Computed values

AlCrB [#63] by DFT (r2SCAN) -> bulk modulus 206 GPa
Ba2IrPtAl4 [Amm2] by DFT (r2SCAN) -> bulk modulus 63 GPa
Rh6CaGeAs3 [#187] by DFT (r2SCAN) -> bulk modulus 186 GPa
Sr2Ni4GeSi [P-3m1] by DFT (r2SCAN) -> bulk modulus 84 GPa
Zr2TiS6 [C2/m] by r2SCAN+rVV10 -> bulk modulus 38 GPa
CoNi2InC [P4/mmm] by DFT (r2SCAN) -> bulk modulus 201 GPa
Sc3Ru3GeP2 [P-62m] by DFT (r2SCAN) -> bulk modulus 179 GPa
PdRhSr2Ba6 [#225] by DFT (r2SCAN) -> bulk modulus 15 GPa
Nb5MoRu2 [I4/mmm] by DFT (r2SCAN) -> bulk modulus 228 GPa
IrMo2Ti3 [#65] by DFT (r2SCAN) -> bulk modulus 205 GPa
MgCa3O [#221] by DFT (r2SCAN) -> bulk modulus 44 GPa
Mn6Ga29 [P-1] by DFT (r2SCAN) -> bulk modulus 77 GPa
PtZrGe [#62] by DFT (r2SCAN) -> bulk modulus 182 GPa
Pd4YCaGe2 [#187] by DFT (r2SCAN) -> bulk modulus 93 GPa
In3Sc2Sr [#123] by DFT (r2SCAN) -> bulk modulus 53 GPa
Fe4BaO7 [#176] by r2SCAN+U -> bulk modulus 134 GPa